First-principles data

[r2SCAN on r2SCAN+rVV10 geometries] bare C54-TiSi2(001), surface Ti atom (bonded to H and 8 Si, and to C of the adsorbate; 0.1 Å above the adsorbate-free surface's top heavy atom) beside intact adsorbed GaMe3, coverage 0.64 per nm² (remark: the thin slab distorts; the surface is metastable, as it has a lower form; at best metastable, as a reacted form is lower): ground-state QTAIM charge of Ti = 1.29 e, Bader charge of Ti with the core hole (hole charge included) = 0.89 e